DFT results

[r²SCAN+U] Ba1 F6 Sn1 V1 [P1]: stiffness matrix element C11 = 71.5 GPa, stiffness matrix element C12 = 42.3 GPa, stiffness matrix element C13 = 33.5 GPa, stiffness matrix element C22 = 84.6 GPa, stiffness matrix element C23 = 31.5 GPa, stiffness matrix element C33 = 55.4 GPa
[r²SCAN] Na2Ag2CuCl6 [C2/m]: E_form = -1.17 eV per atom